RbNaCaH4 (I4mm); RPA@r2SCAN; formation energy from the elements -0.34 eV/atom